First-principles data

Calculations on gallium chromium rhodium oxide (GaCrRhO<sub>6</sub>) (P4<sub>2</sub>nm) with r²SCAN yield a Rh 4d PDOS per atom integrated over occupied states of 6.8, a mean energy of the filled rhodium 4d states measured from the Fermi level of -3.54 eV, an O 2p PDOS per atom integrated over occupied states of 4.8 and a mean energy of the filled oxygen 2p states measured from the Fermi level of -3.57 eV. Calculations on lanthanum tin silicide (LaSnSi) (Cmcm) with r²SCAN yield a La-site V<sub>zz</sub> of -2.36 ×10²¹ V/m², an EFG asymmetry (La) of 0.28, an abs(C<sub>Q</sub>) for La of 11.8 MHz, a highest La NQR frequency of 2.50 MHz, a Sn-site V<sub>zz</sub> of -20.6 ×10²¹ V/m² and an EFG asymmetry (Sn) of 0.51. With r²SCAN, we obtain for tantalum sulfide (Ta<sub>6</sub>S) (P-1) a C<sub>45</sub> of 7.6 GPa, a C<sub>46</sub> of -2.1 GPa and a C<sub>56</sub> of 18.7 GPa. Calculations on potassium silver molybdenum bromide (KAgMoBr<sub>6</sub>) (C2/c) with r²SCAN+U+rVV10 yield a maximum local spin magnetic moment μ<sub>spin</sub> within a sphere of 2.24 μ_B. With r²SCAN, we obtain for Cs2KLuF6 (Fm-3m, cubic) an average net Bader charge per Cs atom of 0.92 e, an average net Bader charge per K atom of 0.89 e, an average net Bader charge per Lu atom of 2.32 e and an average net Bader charge per F atom of -0.84 e. Calculations on titanium gallium arsenide (Ti<sub>5</sub>Ga<sub>2</sub>As) (Amm2) with r²SCAN yield a ρλ along the worst axis of 47.3 ×10⁻¹⁶ Ω m². Calculations on Ti5Zn2Sn (I4/mmm) with r²SCAN yield a ρλ along the worst axis of 25.6 ×10⁻¹⁶ Ω m² and a charge-current spin polarization P<sub>j</sub> of -24 %. With r²SCAN shifted to the HSE06 gap, we obtain for kieserite-type MgSeO<sub>4</sub>·H<sub>2</sub>O a lowest photon energy with direct absorption coefficient α<sub>dir</sub> ≥ 1 μm⁻¹ of 6.70 eV, a calculated onset–gap separation (E<sub>onset</sub> − E<sub>gap</sub>) of 0.82 eV, a lowest photon energy with direct absorption coefficient α<sub>dir</sub> ≥ 10 μm⁻¹ of 7.08 eV, a direct absorption coefficient at 589 nm of 0.00 per μm and an ideal solar cell efficiency η (thickness L = 0.5 μm, direct absorption) of 0.0 %. With r²SCAN+rVV10 shifted to the HSE06 gap, we obtain for C<sub>16</sub>H<sub>10</sub>O<sub>6</sub> (P2<sub>1</sub>/c) a refractive index for 589 nm light polarised at an angle of 25° to the a-axis of 1.58, an index of refraction for b-polarized light (589 nm) of 1.94 and a refractive index at 589 nm at 46° to the c axis of 1.96. Calculations on Y<sub>4</sub>Mg<sub>3</sub>Pt<sub>2</sub> intermetallic (P2/m) with r²SCAN yield a closest Y–Pt contact distance of 2.77 Å and a closest Mg–Pt contact distance of 2.93 Å. With r²SCAN+rVV10, we obtain for AlSiPS (P3m1) a DOS effective mass m<sub>d</sub>* of the conduction band of 1.4 m0, a CB effective density of states at 300 K of 4e+19 cm⁻³, a spacing of the two lowest CBs of 0.41 eV, an effective mass (holes) of 0.58 m0, a density-of-states mass m<sub>d</sub>* for holes of 1.7 m0 and an effective density of states in the valence band at 300 K of 5.5e+19 cm⁻³. With r²SCAN, we obtain for Sc<sub>2</sub>AuAl<sub>2</sub> intermetallic (P4/mbm) a reflectance at 450 nm of 51 %, a reflectance at 550 nm of 49 %, a reflectance at 633 nm of 47 % and a reflectance at 650 nm of 48 %. With r²SCAN, we obtain for Ba3H2As4O14 (C2/c) a hole effective mass m<sub>h</sub>* at 13° from [100] of 20 m0, a m* of holes at 13° from the normal to (001) of 40 m0 and a b-axis hole mass m<sub>h</sub>,b of 43 m0. With r²SCAN shifted to the HSE06 gap, we obtain for Na2BaV2O7 (R32) a lowest photon energy with direct absorption coefficient α<sub>dir</sub> ≥ 1 μm⁻¹ of 5.23 eV, a calculated onset–gap separation (E<sub>onset</sub> − E<sub>gap</sub>) of 0.03 eV, a lowest photon energy with direct absorption coefficient α<sub>dir</sub> ≥ 10 μm⁻¹ of 5.24 eV, a direct absorption coefficient at 589 nm of 0.00 per μm and an ideal solar cell efficiency η (thickness L = 0.5 μm, direct absorption) of 0.0 %. With r²SCAN, we obtain for europium nickel arsenide (EuNi<sub>2</sub>As<sub>2</sub>) (I4/mmm) a shear modulus G of 48.5 GPa, a modulus of elasticity in tension of 123 GPa, a Poisson's ratio (μ) of 0.27, a density of 8.27 g/cm³, a bulk modulus of 85.9 GPa and a universal anisotropy of 0.68. With r²SCAN, we obtain for Mg2WPt9 (P4/mmm) a total DOS at the Fermi energy calculated with SOC of 0.63 per eV per atom and an E<sub>coh</sub> (SOC) of 5.29 eV per atom. With r²SCAN+U, we obtain for NiGaBO<sub>4</sub> (Cmcm) an average net Bader charge per Ni atom of 1.37 e, an average net Bader charge per Ga atom of 1.95 e, an average net Bader charge per B atom of 2.42 e and an average net Bader charge per O atom of -1.43 e. With r²SCAN shifted to the HSE06 gap, we obtain for ordered Cd<sub>0.5</sub>Zn<sub>0.5</sub>In<sub>2</sub>O<sub>4</sub> (R3m) a static index of refraction (electronic only) of 2.01, a high-frequency dielectric constant ε<sub>∞</sub> of 4.04, an index of refraction at 589 nm of 2.11, a Δn (long-wavelength limit) of 0.026, a refractive-index anisotropy at 589 nm of 0.030 and a lowest photon energy with direct absorption coefficient α<sub>dir</sub> ≥ 1 μm⁻¹ of 2.46 eV. Calculations on Au3Zn5 (Cmmm) with r²SCAN yield a hyperbolic window width of 0.00 eV and a mean interband ε″ (800–2500 nm) of 33. Calculations on barium palladium silicide (BaPd<sub>4</sub>Si<sub>4</sub>) (I4/m) with r²SCAN yield a DOS at E<sub>F</sub> of 0.17 per eV per atom. Calculations on magnesium zinc iron oxide (MgZn<sub>2</sub>Fe<sub>3</sub>O<sub>8</sub>) (R-3m) with r²SCAN+U yield a density of 5.04 g/cm³. With r²SCAN+U+rVV10 shifted to the HSE06 gap, we obtain for potassium copper vanadium chloride (K<sub>2</sub>CuVCl<sub>6</sub>) (C2) a static index of refraction (electronic only) of 2.00, a high-frequency dielectric constant ε<sub>∞</sub> of 3.98, an index of refraction at 589 nm of 2.57, a Δn (long-wavelength limit) of 0.348, a refractive-index anisotropy at 589 nm of 1.446 and a lowest photon energy with direct absorption coefficient α<sub>dir</sub> ≥ 1 μm⁻¹ of 2.01 eV. With r²SCAN, we obtain for Ce<sub>2</sub>Pt<sub>9</sub>Al<sub>16</sub> intermetallic (Immm) a N_5d(E<sub>F</sub>) of Ce in states/(eV·Ce atom) of 0.50, a N_4f(E<sub>F</sub>) of Ce in states/(eV·Ce atom) of 1.26, a N_5d(E<sub>F</sub>) of Pt in states/(eV·Pt atom) of 0.14 and a N_3p(E<sub>F</sub>) of Al in states/(eV·Al atom) of 0.22. Calculations on strontium palladium silicide (Sr<sub>2</sub>Pd<sub>3</sub>Si<sub>5</sub>) (Ibam) with r²SCAN yield a DOS at E<sub>F</sub> of 0.32 per eV per atom. Calculations on yttrium scandium nitride (YSc<sub>5</sub>N<sub>6</sub>) (C2/m) with r²SCAN+SOC yield a magnitude of the valence-band spin splitting of 0.00 meV, a valence-band linear Rashba/Dresselhaus spin-splitting coefficient of 0.00 eV Å, a SOC-induced conduction-band spin splitting of 0.00 meV and a linear spin-splitting coefficient of the conduction band of 0.00 eV Å. With r²SCAN, we obtain for Zr3Cu (P4/mmm) a reflectance at 450 nm of 55 %, a reflectance at 550 nm of 59 %, a reflectance at 633 nm of 64 % and a reflectance at 650 nm of 65 %. With r²SCAN shifted to the HSE06 gap, we obtain for Ba3Ca4Sn4 (Immm) a static index of refraction (electronic only) of 3.74, a high-frequency dielectric constant ε<sub>∞</sub> of 14.0, an index of refraction at 589 nm of 4.64, a Δn (long-wavelength limit) of 0.453, a refractive-index anisotropy at 589 nm of 1.631 and a lowest photon energy with direct absorption coefficient α<sub>dir</sub> ≥ 1 μm⁻¹ of 0.61 eV. Calculations on MgFeGa (P4/nmm) with r²SCAN yield a ρλ along the worst axis of 15.4 ×10⁻¹⁶ Ω m² and a charge-current spin polarization P<sub>j</sub> of 61 %. Calculations on TiRhPtCu (Pmmm) with r²SCAN yield a N_3d(E<sub>F</sub>) of Ti in states/(eV·Ti atom) of 0.36, a N_4d(E<sub>F</sub>) of Rh in states/(eV·Rh atom) of 0.094, a N_5d(E<sub>F</sub>) of Pt in states/(eV·Pt atom) of 0.063 and a N_3d(E<sub>F</sub>) of Cu in states/(eV·Cu atom) of 0.048. With r²SCAN+rVV10 shifted to the HSE06 gap, we obtain for Cs<sub>2</sub>HfCl<sub>4</sub>F<sub>2</sub> (C2/m) a static index of refraction (electronic only) of 1.65, a high-frequency dielectric constant ε<sub>∞</sub> of 2.73, an index of refraction at 589 nm of 1.67, a Δn (long-wavelength limit) of 0.063, a refractive-index anisotropy at 589 nm of 0.071 and an Abbe number of 45. With r²SCAN+rVV10, we obtain for RbSbSeS (P-1) a DOS effective mass m<sub>d</sub>* of the conduction band of 1.4 m0, a CB effective density of states at 300 K of 4.1e+19 cm⁻³, a spacing of the two lowest CBs of 0.14 eV, an effective mass (holes) of 2.8 m0, a density-of-states mass m<sub>d</sub>* for holes of 2.9 m0 and an effective density of states in the valence band at 300 K of 1.3e+20 cm⁻³. With r²SCAN, we obtain for Cr<sub>3</sub>RuRh<sub>2</sub> intermetallic (P4/mmm) a Ru-site V<sub>zz</sub> of 2.11 ×10²¹ V/m², an EFG asymmetry (Ru) of 0.00, an abs(C<sub>Q</sub>) for Ru of 23.5 MHz, a highest Ru NQR frequency of 7.05 MHz, a Rh-site V<sub>zz</sub> of 3.18 ×10²¹ V/m² and an EFG asymmetry (Rh) of 0.00.